DFT results

Within rev-vdW-DF2//r2SCAN+rVV10, a neutral P atom on N's site in clean AlN(10-10) (1.23 nm² cell) (remark: r2SCAN+rVV10 missed its lab check) is found to have an E_seg (layer 6 → top layer), negative if favorable of -2.95 eV, a segregation energy from the 6th to the 2nd atomic layer, negative if favorable of -0.85 eV, an E_seg(6→3), negative = favourable of -0.45 eV and an energy change on moving the atom from the sixth to the fourth layer of -0.08 eV.
Within RPBE//r2SCAN+rVV10, a neutral Y atom on In's site in clean (10-10) face of InN (surface cell area 1.61 nm²) (remark: r2SCAN+rVV10 missed its lab check) is found to have an E_seg (layer 6 → top layer), negative if favorable of -0.25 eV, a segregation energy from the 6th to the 2nd atomic layer, negative if favorable of -0.04 eV, an E_seg(6→3), negative = favourable of 0.00 eV and an energy change on moving the atom from the sixth to the fourth layer of 0.01 eV.
A neutral Pb atom on Ge's site in hydrogen-terminated Ge(110) surface (surface cell area 1.36 nm²) was studied in rev-vdW-DF2//r2SCAN+rVV10 (remark: r2SCAN+rVV10 missed its lab check), where its E_seg (layer 6 → top layer), negative if favorable equals 0.08 eV, its segregation energy from the 6th to the 2nd atomic layer, negative if favorable equals -0.09 eV, its E_seg(6→3), negative = favourable equals -0.02 eV and its energy change on moving the atom from the sixth to the fourth layer equals -0.01 eV.
A neutral Ga atom on Ge's site in chlorine-terminated Ge(110) surface (surface cell area 1.36 nm²) was studied in rev-vdW-DF2//r2SCAN+rVV10 (remark: r2SCAN+rVV10 missed its lab check; includes the strain of a crowded layer), where its E_seg (layer 6 → top layer), negative if favorable equals -0.23 eV, its segregation energy from the 6th to the 2nd atomic layer, negative if favorable equals -0.14 eV, its E_seg(6→3), negative = favourable equals -0.16 eV, its energy change on moving the atom from the sixth to the fourth layer equals -0.19 eV and its E_seg(6→1) with the top-site Cl removed as ½ Cl₂, negative if favourable equals 0.98 eV.
Within RPBE//r2SCAN+rVV10, a neutral Bi atom on Sb's site in clean (110) face of InSb (surface cell area 1.80 nm²) (remark: r2SCAN+rVV10 missed its lab check) is found to have an E_seg (layer 6 → top layer), negative if favorable of -0.27 eV, a segregation energy from the 6th to the 2nd atomic layer, negative if favorable of -0.03 eV, an E_seg(6→3), negative = favourable of -0.04 eV and an energy change on moving the atom from the sixth to the fourth layer of -0.01 eV.